SevenNet-l3i5 (machine-learned potential) gives cubic CaCu3Te4 (P-43m, #215) a formation enthalpy of -0.24 eV/atom.